DFT results

crystal	space group	theory	result
Ba$_{4}$SbAsI$_{2}$	P2/m, #10	r2SCAN+rVV10	m$_{e}$* (DOS) 0.88 m0; effective density of states in the conduction band at 300 K 2.1e+19 cm^-3; splitting between the lowest and second-lowest conduction bands 0.00 eV; hole effective mass m$_{p}$* 1.5 m0; m$_{dh}$* 2.6 m0; N$_{V}$ (300 K) 1e+20 cm^-3
C$_{19}$H$_{17}$ClO$_{2}$	P$\bar{1}$, #2	r2SCAN+rVV10	m$_{e}$* (DOS) 6.1 m0; effective density of states in the conduction band at 300 K 3.8e+20 cm^-3; splitting between the lowest and second-lowest conduction bands 0.09 eV; hole effective mass m$_{p}$* 15 m0; m$_{dh}$* 8.5 m0; N$_{V}$ (300 K) 6.3e+20 cm^-3
Gd2H4S	R-3m	r²SCAN	m$_{e}$* (DOS) 3.7 m0; effective density of states in the conduction band at 300 K 1.8e+20 cm^-3; energy difference from the first conduction band to the next with the same spin 0.18 eV; hole effective mass m$_{p}$* 0.28 m0; m$_{dh}$* 0.59 m0; N$_{V}$ (300 K) 1.1e+19 cm^-3
Te4O9	R-3	r2SCAN+rVV10	m$_{e}$* (DOS) 1.2 m0; effective density of states in the conduction band at 300 K 3.2e+19 cm^-3; splitting between the lowest and second-lowest conduction bands 0.62 eV; hole effective mass m$_{p}$* 2.5 m0; m$_{dh}$* 6.3 m0; N$_{V}$ (300 K) 4e+20 cm^-3
CuMg$_{2}$Ta$_{2}$O$_{8}$	C2/c, #15	r²SCAN	m$_{e}$* (DOS) 2.5 m0; effective density of states in the conduction band at 300 K 9.8e+19 cm^-3; energy difference from the first conduction band to the next with the same spin 0.09 eV; ΔE from CBM to opposite-spin CBM 2.71 eV; hole effective mass m$_{p}$* 14 m0; m$_{dh}$* 7.2 m0
KTl$_{2}$NpF$_{8}$	I$\bar{4}$m2, #119	r²SCAN	m$_{e}$* (DOS) 9.2 m0; effective density of states in the conduction band at 300 K 7e+20 cm^-3; energy difference from the first conduction band to the next with the same spin 0.34 eV; ΔE from CBM to opposite-spin CBM 1.41 eV; hole effective mass m$_{p}$* 4.1 m0; m$_{dh}$* 3.7 m0
Cs$_{2}$KMoF$_{6}$	Fm$\bar{3}$m, #225	r2SCAN+U	m$_{e}$* (DOS) 0.30 m0; effective density of states in the conduction band at 300 K 4e+18 cm^-3; energy difference from the first conduction band to the next with the same spin 0.65 eV; ΔE from CBM to opposite-spin CBM 0.19 eV; hole effective mass m$_{p}$* 27 m0; m$_{dh}$* 28 m0
Sr$_{3}$CaSn$_{4}$O$_{12}$	Pm, #6	r²SCAN	m$_{e}$* (DOS) 0.38 m0; effective density of states in the conduction band at 300 K 5.9e+18 cm^-3; splitting between the lowest and second-lowest conduction bands 2.70 eV; hole effective mass m$_{p}$* 2.6 m0; m$_{dh}$* 3.5 m0; N$_{V}$ (300 K) 1.6e+20 cm^-3
Li8USe6	#148	r²SCAN	m$_{e}$* (DOS) 11 m0; effective density of states in the conduction band at 300 K 8.9e+20 cm^-3; energy difference from the first conduction band to the next with the same spin 0.00 eV; m$_{dh}$* 20 m0; N$_{V}$ (300 K) 2.2e+21 cm^-3; spacing between the uppermost valence band and the next one of like spin 0.03 eV
BaHgSnS4	Pnn2	r2SCAN+rVV10	m$_{e}$* (DOS) 0.41 m0; effective density of states in the conduction band at 300 K 6.6e+18 cm^-3; splitting between the lowest and second-lowest conduction bands 0.17 eV; hole effective mass m$_{p}$* 1.9 m0; m$_{dh}$* 2.2 m0; N$_{V}$ (300 K) 8.4e+19 cm^-3
C$_{16}$H$_{12}$Cl$_{2}$CoN$_{8}$	P$\bar{1}$, #2	r2SCAN+rVV10	m$_{e}$* (DOS) 3.3 m0; effective density of states in the conduction band at 300 K 1.5e+20 cm^-3; energy difference from the first conduction band to the next with the same spin 0.92 eV; ΔE from CBM to opposite-spin CBM 0.97 eV; hole effective mass m$_{p}$* 3.5 m0; m$_{dh}$* 4.8 m0
Rb$_{2}$W$_{2}$O$_{3}$(O$_{2}$)$_{4}$·3H$_{2}$O	P$\bar{1}$, #2	r²SCAN	m$_{e}$* (DOS) 22 m0; effective density of states in the conduction band at 300 K 2.6e+21 cm^-3; splitting between the lowest and second-lowest conduction bands 0.00 eV; m$_{dh}$* 20 m0; N$_{V}$ (300 K) 2.3e+21 cm^-3; VB1–VB2 splitting 0.16 eV